DFT results

Task: estimate the DFT-r2SCAN result for Zr grain-boundary diffusion in fcc Rh along the Σ5 (310)[001] symmetric tilt boundary (remark: this method missed its lab check; may depend on the cell's width).
Answer: energy of the pair of substitutional Zr and a vacancy on Rh sites above the most stable state of Zr there 1.23 eV

Task: estimate the DFT-HSE06 result for Au on In's site in bixbyite In2O3 [Ia-3] (charge +1, spin 1/2, on the In site with 6 O at a mean 2.18 Å, about Ci symmetry, nucleus: In with 6 O at 2.12 to 2.27 Å, 3.35 Å from the atom with the most spin, mean of 2 alike) (remark: this charge is never the stable one).
Answer: quadrupole coupling eQVzz/h of ¹¹⁵In 148 MHz, field-gradient asymmetry η 0.75 and net spin on the atom (in its Voronoi cell) 0.000 electrons